DFT results

With r2SCAN-L, we obtain for CrB-type ZrSi (+1.5% [100] uniaxial strain) an electronic DOS in a window of about ±0.2 eV centered on the Fermi energy of 0.273 states/eV per atom, an average Fermi velocity of 4.636 10⁵ m/s, a strain-induced change in total energy of 1.985 meV/atom and a tension-positive uniaxial stress of 2.493 GPa.